Q: What does DD-r²SCANH give for Li2Lu2STe3 (space group C2)?
A: The calculated lowest direct bandgap is 3.823 eV.

Q: What does PBEsol0 give for HfTi<sub>2</sub>Fe<sub>3</sub>Al<sub>6</sub> (space group Imm2) (on the lattice of HfTi2Ru3Al6)?
A: The calculated lowest direct bandgap is 1.478 eV.